Simulation summary

| formula | system | functional | remark | nuclear quadrupole coupling constant C_Q of ⁶⁷Zn [MHz] |
|---|---|---|---|---|
| amorphous InGaZnO₄ with a low mass density of 5.53 g cm⁻³ | Zn atom (bonded to 4 O; 3.48 Å from the defect) at an O vacancy (charge +2; the missing O was bonded to 1 In, 2 Ga and 1 Zn; nearest metals In at 2.4 Å, Ga at 2.5 Å, Zn at 2.5 Å, Ga at 2.7 Å and Ga at 3.3 Å) | HSE06 on r²SCAN geometries | such values missed their lab check; a learned potential made the glass | 30.6 |